DFT results

Compound, Space group, System, Theory, Remark, Result
La2AsSe, P4/mmm, "neutral As vacancy, 32-atom cell", DFT (r2SCAN), -, mean outward shift of the defect site's first shell of neighbours 0.079 Å; largest shift of a host atom 0.094 Å
Sc2BiO2, "I4/mmm, no. 139", -, DFT (r2SCAN), -, formation energy -2.8 eV/atom
La4IrPdTe2, "P2/m, no. 10", "neutral antisite Pd on the Te sublattice (site 2 of 2), 32 atoms/cell", DFT (r2SCAN), -, mean outward shift of the defect site's first shell of neighbours -0.127 Å; largest shift of a host atom 0.173 Å
RhNbO4, -, "(001) film, about 13 Å thick (on the ordered crystal's own axes), with Se for the outermost O", hybrid DFT (HSE06), -, calculated band gap 0.9 eV
Ti5NbCN5, P3m1, "neutral N vacancy (site 5 of 5), 48-atom cell, from the pure elements", vdW-DF3-opt2, doubtful: it includes the strain energy of another functional's geometry, formation energy 3.2 eV
CsCl-type RhIn, Pm-3m, "Mg substituting for In, 1 in 16", r²SCAN+SOC, -, density of states within about 0.4 eV of the Fermi level 0.438 states/eV per atom
La2Ag2O5, "C2/m, no. 12", -, hybrid DFT (HSE06), -, density of states within about 0.2 eV of the Fermi level 0.199 states/eV per atom
MgAlB4, "P6/mmm, no. 191", "(11-20) face, 6.1 Å thick film", DFT (PBEsol), -, work function 4.6 eV
Mg2SeI2, "R-3m, no. 166", "sheet, 3L", r²SCAN+rVV10, -, mean electron effective mass 0.31 m_e
NiAl2O4, I41/amd, -, BEEF-vdW, -, density of states within about 0.4 eV of the Fermi level 0.441 states/eV per atom; spin polarisation near the Fermi level -99.99 %; largest spin moment on one atom 1.570 μB
In3Se2, "Fdd2, no. 43", "(100) face, 12.1 Å thick film", DFT (r2SCAN), -, electron affinity 4.6 eV
CuAg3Cd2Ge2Se4Te4, "P1, no. 1", -, hybrid DFT (HSE06), -, calculated band gap 0.8 eV